Computed values

| Compound | Space group | System | Theory | E_vac − E_F [eV] | measured |
|---|---|---|---|---|---|
| (11-20) Co3 Fe1 Ga1 Ge1 Ti2 surface | P3m1 | - | r²SCAN | 4.7 | - |
| (100) cubic perovskite SrNbO3 surface | Pm-3m | - | r²SCAN | 2.5 | - |
| (001) tungsten disilicide surface | Fddd | - | r²SCAN | 4.2 | WSi2 (I4/mmm): work function = 4.62 eV |
| NiCu2Zn | P4/mmm | (111) surface, no spin | r²SCAN | 4.8 | - |
| CoGa2Al | Cmcm | (113) surface | r²SCAN | 4.4 | - |
| (031) Re5 Sc3 W1 surface | Imma | - | r²SCAN | 3.0 | - |
| SiO2 | P212121 | (010) surface | r²SCAN | 7.0 | SiO2 (phase not stated): work function = 5 eV |
| (221) B2 CaPd surface | - | - | r²SCAN | 3.0 | - |
| (110) As3 Os2 Se1 surface | C2/m | - | r2SCAN+rVV10 | 5.2 | - |
| (113) Mn1 Ru2 Ti1 V4 surface | P4/mmm | - | r²SCAN | 3.7 | - |
| (11-2) C4 Nb1 Sc4 surface | C2/m | - | r²SCAN | 3.5 | - |
| LaRu2SnN | Cmcm | (112) surface | r²SCAN | 3.7 | - |
| (001) Ba1 Pd2 Sn1 surface | Pmmn | - | r²SCAN | 1.9 | - |
| (10-10) Ga2 N2 Ti3 surface | P63/mmc | - | r²SCAN | 3.6 | - |
| VW | Pm-3m | (110) surface | PBEsol | 4.9 | - |
| B2 LuIr | Pm-3m | (211) surface | r²SCAN | 3.5 | - |
| (21-30) CaCu5-type lanthanum pentanickel surface | P6/mmm | - | r²SCAN | 3.5 | LaNi5 (phase not stated): work function = 3.47 eV (1200 to 1450 K, thermionic, at maximum emission current, thermionic emission) |
| (10-13) Al1 Ga2 Ni3 surface | P6/mmm | treated as non-magnetic | r²SCAN | 4.6 | - |
| (013) orthorhombic Ni4B3 surface | - | treated as non-magnetic | r²SCAN | 5.2 | - |
| CoBe | Pm-3m | (210) surface, no spin | r²SCAN | 4.6 | - |
| (211) Ir1 Os1 Y1 surface | Imma | - | r²SCAN | 4.0 | - |
| Zr6GeSb | P-4 | (100) surface | r²SCAN | 3.5 | - |
| (01-12) Au1 N4 Sc1 W2 surface | R-3m | - | r²SCAN | 4.1 | - |
| CaZr2N3 | I4/mmm | (110) surface | PBEsol | 2.5 | - |
| NbMoSb3Se2S2 | P-1 | (001) surface | r2SCAN+D4 | 4.8 | - |
| (120) Sb1 Zr3 surface | P42/n | - | r²SCAN | 3.7 | - |
| (0001) B2 Ir2 Ru1 surface | P63/mmc | - | r²SCAN | 5.0 | - |
| HfGa | Cmcm | (010) surface | r²SCAN | 3.3 | - |
| (001) Ca1 N1 Tl1 surface | P4/nmm | - | r²SCAN | 4.9 | - |
| LuCo2B2 | I4/mmm | (116) surface, no spin | r²SCAN | 3.8 | - |
| Ni13Pd2 | P-1 | (01-1) surface | r²SCAN | 4.6 | - |
| (0001) Al2 Cs1 La3 Si2 Te2 surface | R-3m | - | r2SCAN+rVV10 | 0.9 | - |